Computed values

reaction MoCl4(g) + 2/3 B2H6(g) → Mo(s) + 4/3 BCl3(g) + 2 H2(g) by CCSD(T) with measured sublimation enthalpies -> ΔH_r at 298 K -2.54 eV
reaction Ru(Me-amd)2(CO)2(g) + 2 Al(CH3)3(g) → Ru(s) + 2 Al(Me-amd)(CH3)2(g) + C2H6(g) + 2 CO(g), Me-amd: N,N'-dimethylacetamidinate by ωB97M-V with measured sublimation enthalpies (remark: this method missed its lab check) -> ΔH_r at 298 K -3.06 eV